Simulation summary

With r2SCAN+rVV10, we obtain for Cs3 Np1 Rb2 S6 in C2/m, no. 12 an occupation n_5p per Cs atom of 5.9, a normalized first moment of the occupied Cs 5p projected density of states about the VBM of -8.04 eV, an occupation n_4p per Rb atom of 6.0, a normalized first moment of the occupied Rb 4p projected density of states about the VBM of -9.95 eV, an occupation n_6d per Np atom of 3.0 and an occupation n_5f per Np atom of 3.9.

With DFT (r2SCAN), we obtain for Mg1 Pd1 Zn1 in Cmcm, no. 63 an energy width ΔE of the hyperbolic window of 0.00 eV and an average interband contribution to Im(ε) in the 800–2500 nm range of 44.

With r2SCAN+rVV10, we obtain for Br6 Ca1 Pb2 in R-3m, no. 166 a calculated Eg of 3.03 eV.

Calculations on cubic Laves phase SrPd2 in Fd-3m, no. 227 with DFT (r2SCAN) yield a rigidity modulus of 34.8 GPa, a Young's modulus of 92.6 GPa, a Poisson's ratio of 0.33, a volumetric mass density of 8.23 g cm⁻³, a hydrostatic bulk modulus of 91.0 GPa and an elastic anisotropy (universal index) of 0.33. Experiment gives SrPd2 (Fd-3m) a density of 8.474 g/cm³ (Cu2Mg type (C15)).